First-principles data

## InAs(100)–WIr$_{3}$ interface
r²SCAN results
interface energy: 1.33 J/m2

## a-Ga$_{0.6}$Nb$_{0.4}$O$_{1.9}$ in contact with Si
r²SCAN results
remark: a learned potential made the glass; this method failed its lab check
density of the insulating layer: 4.252 g/cm3
relative permittivity of the insulating film at optical frequencies: 3.508

## GaP(110)–TiAl interface
r²SCAN with HSE06 band edges results
remark: this method failed a lab check: a barrier's change between two contacts on one III–V crystal; this method failed a lab check: a barrier's change between two nitrides or other such compounds on Si or Ge
E$_{c}$ − E$_{F}$ at the interface: 0.88 eV
E$_{F}$ − E$_{v}$ at the interface: 1.35 eV

## In$_{x}$Ga$_{1-x}$P (x = 0.4375)/GaAs$_{1-x}$P$_{x}$ (x = 0.3125) interface on GaAs(001)
HSE06+SOC results
barrier height for electrons going from In$_{0.4375}$Ga$_{0.5625}$P to GaAs$_{0.6875}$P$_{0.3125}$: -0.029 eV
barrier height for holes going from In$_{0.4375}$Ga$_{0.5625}$P to GaAs$_{0.6875}$P$_{0.3125}$: -0.376 eV
calculated band gap of In$_{0.4375}$Ga$_{0.5625}$P: 1.955 eV
calculated band gap of GaAs$_{0.6875}$P$_{0.3125}$: 1.550 eV

## film of crystalline Zr$_{3}$MoC$_{4}$ on a-ZrO$_{2}$, interfacial oxygen 7 nm⁻²
r²SCAN with HSE06 band edges results
remark: a learned potential made the glass; doubtful
E$_{F}$ − E$_{v}$ at the interface: 4.071 eV

## S substituting for Ge at the Al(001)/Ge(001) interface, impurity sheet density 1.55×10¹⁴ cm⁻²
r²SCAN results
remark: another sort of site lies lower; an idealized interface; this method failed its lab check
energy difference ΔE for Ge-site substitution in bulk-like Ge, measured from the main interface site: 1.60 eV
energy for Ge-site substitution in the sixth atomic plane of Ge with respect to the main interfacial site: 1.47 eV
site energy when replacing a host atom in the third germanium atomic layer, with the main interface site taken as zero: 0.89 eV
energy for Ge-site substitution in the second atomic layer of Ge with respect to the main interfacial site: 0.00 eV
ΔE vs. main interface site (Ge site, atomic layer 1 of Ge): 0.07 eV
ΔE vs. main interface site (Al site, atomic layer 1 of Al): -0.35 eV

## Fm$\bar{3}$m Mg$_{2}$Si(111)/P$\bar{3}$m1 La$_{2}$O$_{3}$(0001)
r²SCAN+rVV10 results
work of separation W$_{sep}$: 0.96 J/m2
minimum distance across the interface d$_{min}$: 2.01 Å
interfacial dipole energy: 0.56 eV

## Au(001)/CdF$_{2}$(111) stack
r²SCAN+rVV10 results
remark: this method failed a lab check: a work of adhesion's change between two substrates
work of separation W$_{sep}$: 0.65 J/m2
work of adhesion (capped at twice the metal surface energy): 0.65 J/m2
equilibrium wetting angle θ$_{eq}$: 122 degrees